## rhombohedral YOF (R-3m), N on F's site
r²SCAN with HSE06 band edges results
remark: such peaks were too low in GaN
peak emission energy Eem for electron capture at charge -1 (if radiative): 2.16 eV

## non-crystalline Ga-Zn oxide of metal composition Ga:Zn = 1:2, Zn atom (with a share of the trapped electrons; neighbours O at 1.95, 1.99 and 2.17 Å; nearest metal Zn at 2.49 Å; 1.84 Å from the defect) at an O vacancy (charge 0; the missing O was bonded to 4 Zn; nearest metals Zn at 1.5 Å, Zn at 1.5 Å, Zn at 1.8 Å, Ga at 2.9 Å and Zn at 3.0 Å)
r2SCAN results
remark: a learned potential made the glass
ns(defect) − ns(no defect) within the same atom's sphere: 0.05

## gaseous Ru(CO)3(NH3)⁺, doublet, cation of: amminetricarbonylruthenium
ωB97X-D3(BJ) results
largest ∠C–Ru–N: 180 °

## hexagonal wurtzite AlN with a cation-site Ca fraction of 4.17% and an anion-site O fraction of 4.17%, fully relaxed, single Al₄₆Ca₂N₄₆O₂ SQS, single domain
r²SCAN+rVV10 results
frozen-ion piezoelectric constant e33: -0.42 C/m2
e33, ionic part: 2.02 C/m2
clamped-ion component C33 of the elastic tensor: 447 GPa

## non-crystalline In-Ga oxide of metal composition In:Ga = 1:1, In atom (bonded to 5 O and 1 H; to 6 O without the defect; 2.01 Å from the defect) at an O vacancy holding two H (charge +2; as one H on metal and a hydroxyl; the missing O was bonded to 1 In and 2 Ga; nearest metals Ga at 1.6 Å, In at 2.1 Å, Ga at 2.7 Å, Ga at 3.0 Å and In at 3.2 Å)
r2SCAN results
remark: not checked against measurements; a learned potential made the glass; without the cell's charged background, about 0.2 eV higher per unit of positive charge; with the core hole its sign may differ
initial-state In 1s binding energy relative to the average for indium in the defect-free film: 0.34 eV
initial-state In 1s core-level binding energy shift relative to the same atom in the defect-free structure: 0.43 eV

## missing O atom near the interface of amorphous ZrO₂ with amorphous Al₂O₃, 0.1 Å into the amorphous Al2O3 from interface 1, total charge +1, reaction: H in the O vacancy → the vacancy + H on a nearby anion
r²SCAN + transition-state theory with a kT/h prefactor results
remark: one path at one site in one model; not checked against measurements
log10(kf/s⁻¹) with zero-point energy correction at 125 °C: -14.8
log10(kf/s⁻¹) with zero-point energy correction at 400 °C: -3.3

## monoclinic HfO₂, Ru_Hf center
HSE06 results
most positive thermodynamically stable charge state: 2 e
lowest stable charge state: -4 e

## fluorite-type CoSi2 (Fm-3m), Sn on Si's site
PBEsol results
remark: not checked against measurements
diagonal component of the isotropic elastic dipole tensor, P11 = P22 = P33 (positive for lattice expansion): 12.1 eV